{"formula": "aluminum diboride", "sg": "P6/mmm, hexagonal", "case": "wavelength: 250, thickness: 10", "xc": "PBEsol", "variation of reflectance R with polarisation at 250 nm [points]": 33}